[DFT-LDA] CTe2 [Cmce, no. 64], P = 4 GPa: DOS within ~0.2 eV of E_F = 0.156 states/eV per atom